First-principles data

## Hf<sub>4</sub>C<sub>2</sub>SbTe (space group P-6m2)
r2SCAN results
closest Hf–C contact distance: 2.32 angstrom
closest Hf–Te contact distance: 2.93 angstrom
closest Hf–Sb contact distance: 2.97 angstrom